Calculated properties

When solid Ga(C11H13N2O)(Me)2 (C11H13N2O has SMILES CC([O-])=CC(C)=NCc1ccccn1) (molecular crystal, space group Pnma, 4 formula units per primitive cell, hypothetical packing copied from the Al analogue) is calculated with rev-vdW-DF2, the crystal density is 1.426 g/cm3, the shortest cell axis length is 7.298 Å, the intermediate lattice parameter is 7.774 Å and the maximum cell length is 23.725 Å. When the Oᵢ–N_Si center in diamond cubic Si (Fd-3m, cubic) (charge +1, atom: N with 4 Si at 1.93 to 2.08 Å, part of the defect) is calculated with r2SCAN ΔSCF (remark: such values missed their lab check; one k-point can split like atoms by about 0.3 eV), the initial-state term of ΔEB(N 1s) (reference: N on the Si site, defect charge -1) is 2.32 eV. When (1-ethyl-1,4-cyclohexadiene)(ethylbenzene)ruthenium adsorbed on a full inhibitor layer of ethanol (bound by EtOH → C2H5O* + ½ H2; 5.7 per nm²) on bare ruthenium(0001) (1.57 nm² of surface per supercell) is calculated with optB88-vdW//r2SCAN+rVV10 (remark: not checked against measurements), the adsorption energy for molecular (undissociated) adsorption, negative if favorable is -0.98 eV. When Nb2Se (C2/m) (r2SCAN structure, axes b < c < a) is calculated with r2SCAN+SOC + Boltzmann transport with a constant mean free path (remark: the same calculation in r2SCAN missed its lab check), the directionally averaged low-field Hall coefficient R0 at T = 295 K is -6.60 ×10⁻¹⁰ m³/C. We ran detailed balance with unit sticking on rev-vdW-DF2 on Al/Sc-terminated Al₃Sc(111) with adsorbed CH₃CH₂CH₃ (remark: this method missed its lab check on binding energies) and found that its log10(k_des/s⁻¹) at 200 °C is 11.5, its log10(k_des/s⁻¹) at 300 °C is 12.1 and its log10(k_des/s⁻¹) at 400 °C is 12.4. We ran r2SCAN meta-GGA on Hg_Zr in m-ZrO₂ (N↑ − N↓ equivalent to 0 μB at q = 0 and 1 μB at q = -1, higher-lying local minimum at q = 0) (remark: a lower electronic state was found; one charge is never the lowest (negative U); such values missed their lab check) and found that its E(q = 0, Req of q = -1) − E(q = 0, Req of q = 0) is 0.62 eV, its Huang–Rhys factor on the q = 0 potential energy surface, starting from the q = -1 structure is 17, its effective vibrational energy ħΩ of the charge 0 state along the 0/-1 configuration coordinate is 25 meV, its E(q = -1, Req of q = 0) − E(q = -1, Req of q = -1) is 0.91 eV, its Huang–Rhys factor on the q = -1 potential energy surface, starting from the q = 0 structure is 29 and its effective vibrational energy ħΩ of the charge -1 state along the 0/-1 configuration coordinate is 25 meV. We ran HSE06 on r2SCAN+rVV10 geometries on lanthanum-doped wurtzite AlN (33.3% of cation sites) ((0001) film, εxx = εyy = +1%, single SQS cell (Al₃₂La₁₆N₄₈)) (remark: this method missed its lab check) and found that its computed Eg (counting any defect levels) is 2.86 eV. When the reaction Ru(CH3CH(CH2)CH3)F4* → Ru(CH3C(CH2)CH3)F4* + H* on Al-terminated RuAl(100) is calculated with harmonic transition-state theory on rev-vdW-DF2 (remark: this method missed its lab check on barriers), the 200 °C forward rate constant, log10(k/s⁻¹) is -6.5, the 300 °C forward rate constant, log10(k/s⁻¹) is -3.1, the 400 °C forward rate constant, log10(k/s⁻¹) is -0.7 and the log10 of the reverse reaction rate per site in s⁻¹ at unit coverages and 300 °C is -6.3. When an In atom (neighbours O at 2.03, 2.06, 2.10 and 2.13 Å; nearest metal Zn at 3.08 Å; 2.5 Å from the defect) at an O vacancy (charge +1; the missing O was bonded to 1 In, 1 Ga and 2 Zn; nearest metals Ga at 1.8 Å, Zn at 2.0 Å, In at 2.5 Å, Zn at 2.6 Å and Ga at 3.2 Å) in amorphous oxide with a metal composition of In:Ga:Zn = 1:1:4 is calculated with HSE06 on r2SCAN geometries (remark: not checked against measurements; a learned potential made the glass; this method's Ga and In couplings were 30 to 70% too small in two measured radicals; the isotropic part lacks core polarization; this form is never the stable one in HSE06), the isotropic hyperfine constant A_iso of ¹¹⁵In is 57.7 MHz, the ¹¹⁵In HFCC (smallest-magnitude principal component) is 53.1 MHz, the principal ¹¹⁵In hyperfine coupling constant of intermediate magnitude is 53.7 MHz and the A_max(¹¹⁵In) (hyperfine principal value of largest magnitude) is 66.3 MHz. We ran r2SCAN ΔSCF on r2SCAN+rVV10 geometries on a C atom (in a molecule with no bond to the surface; bonded to 2 H and 2 C; one of 2 alike) of intact adsorbed (benzene)(1,3-cyclohexadiene)ruthenium on amorphous SiO2 with 4.1 OH per nm² (coverage 0.69 per nm²) (remark: its lab check passed, but had no case like this; one small patch, and a learned potential made the glass; the surface is metastable, as it has a lower form) and found that its C 1s core-level binding energy (CLBE, from the surface's pre-adsorption vacuum level, aligned to one measured peak) is 289.74 eV. When Mo_Ga in wurtzite GaN (P6₃mc, hexagonal) (q = +1, 2 unpaired spins) is calculated with HSE06 (partly with r2SCAN force constants) + T-matrix (remark: not checked against measurements; the defect's scattering is probably a little low; a weak resonance can come from the cell's size; leaves out scattering by the defect's spin or reorientation; from a small supercell, whose images affect the defect strongly), the ν_res for phonon scattering is 3.2 THz. When Cl₂ on fluorinated wurtzite ZnO(10-10) with 11.9 F/nm² (adsorbed as the whole molecule, 0.75 per square nanometre) is calculated with r2SCAN+rVV10 (remark: the surface is metastable, as it has a lower form), the shortest bond from adsorbate Cl to surface Zn is 2.83 Å and the largest adsorption-induced change in Cl-Cl bond length is 0.009 Å. We ran HSE06 on r2SCAN geometries on the antiphase boundary on (110) in GaSb (F-43m, cubic) (3% out-of-plane compression, with work against the resulting constant stress counted in the energy, periodic array with 30 Å spacing) (remark: not checked against measurements) and found that its computed band gap reduction is 0.150 eV, its ΔE_VBM (E_VBM minus that of the perfect crystal) is 0.131 eV, its conduction band offset relative to the perfect crystal (positive upward) is -0.019 eV and its computed bandgap of the fault-free crystal is 0.754 eV. We ran r2SCAN meta-GGA on an O atom (neighbours Zn at 1.98 Å (which has 4 O), Zn at 2.03 Å (5 O), In at 2.21 Å (6 O), In at 2.30 Å (5 O); 2.4 Å from the defect) at interstitial H (charge 0; as H on metal; nearest metals Zn at 1.7 Å, In at 2.3 Å, Zn at 2.4 Å, Zn at 2.6 Å and In at 3.2 Å) in amorphous In-Zn-O with In:Zn = 2:1 (remark: a learned potential made the glass; the structure isn't a minimum in HSE06; this form is never the stable one in HSE06) and found that its oxygen-17 isotropic hyperfine coupling (HFC) is -24.1 MHz, its oxygen-17 principal hyperfine parameter A of smallest magnitude is -8.6 MHz, its ¹⁷O hyperfine principal value (intermediate in magnitude) is -9.2 MHz and its ¹⁷O hyperfine coupling Azz (largest-magnitude principal value) is -54.6 MHz. We ran CCSD(T) with measured sublimation enthalpies on the reaction Mo(PhEt)2(g) + 8 N2H4(g) → Mo(s) + 16 HCN(g) + 18 H2(g) (PhEt: ethylbenzene) and found that its ΔHr at 298 K is 11.57 eV. When the gas-phase ion-pair formation e⁻ + P(tBu) → P⁻ + tBu⁺ + e⁻ is calculated with r2SCAN-D4//ωB97X-D3(BJ) (remark: not checked against measurements), the thermodynamic energy threshold E_thr at 0 K is 8.27 eV.